At the DFT-LDA level, Rb$_2$Te$_5$ (001) (#12) (slab thickness = 15.3 Å) shows a conduction band minimum below the vacuum level of 3.18 eV.

At the DFT (PBEsol) level, InAl$_2$As$_2$Sb (100) (#119) (slab thickness = 4.2 Å) shows a conduction band minimum below the vacuum level of 3.72 eV.

According to HSE06 hybrid DFT, the (110) surface of ScCrO4 (I41/amd) (4.8 Å film) has a conduction band minimum below the vacuum level of 4.89 eV.

At the r2SCAN+rVV10 level, Cd$_2$Zn$_3$S$_4$Se (100) (#44) (slab thickness = 3.9 Å) shows a conduction band minimum below the vacuum level of 3.44 eV.

At the BEEF-vdW level, the (001) surface of ZnSb2 (P21/c) (4.3 Å film) shows a conduction band minimum below the vacuum level of 4.57 eV.

At the rSCAN level, ordered PbS$_{0.2}$Te$_{0.8}$ (11-20) (#166) (slab thickness = 9.0 Å) shows a conduction band minimum below the vacuum level of 3.71 eV.

At the DFT (PBEsol) level, Ba$_2$HgPSb (010) (#11) (slab thickness = 11.7 Å) shows a conduction band minimum below the vacuum level of 3.15 eV.

At the HSE06 hybrid DFT level, Sr$_4$SbBr$_5$ (100) (#12) (slab thickness = 9.2 Å) shows a conduction band minimum below the vacuum level of 1.69 eV.

At the PBEsol+D3(BJ) level, a sheet of Bi2O2ClBr (P4mm) (2 layers) (remark: doubtful) shows a conduction band minimum below the vacuum level of 5.22 eV.

At the DFT (PBEsol) level, the (100) surface of BaAl2S4 (I422) (7.7 Å film) shows a conduction band minimum below the vacuum level of 2.76 eV.

At the HLE16 level, SrZrO$_3$ (001) (#15) (slab thickness = 5.5 Å) shows a conduction band minimum below the vacuum level of 2.71 eV.

According to HISS, Nb incorporated on the Zr sublattice in a sheet of ordered Zr$_{0.5}$Ti$_{0.5}$I$_2$ (1/6 substitution) (remark: doubtful) has a conduction band minimum below the vacuum level of 3.41 eV.

At the TASK level, K$_2$AgAuS$_2$ (010) (#12) (slab thickness = 9.5 Å) shows a conduction band minimum below the vacuum level of 0.79 eV.

According to HSE12, a nanosheet of WMo$_4$S$_4$Se$_6$ (#8) (2-layer stack) (remark: doubtful) has a conduction band minimum below the vacuum level of 4.22 eV.

At the rVV10 level, Li$_2$BaGeO$_4$ (100) (#121) (slab thickness = 13.4 Å) shows a conduction band minimum below the vacuum level of 3.14 eV.

At the HSE06 hybrid DFT level, the (110) surface of Tl2RuCl2Br4 (C2/m) (11.3 Å film) (remark: doubtful: this k-mesh is coarse for a metal) shows a conduction band minimum below the vacuum level of 5.55 eV.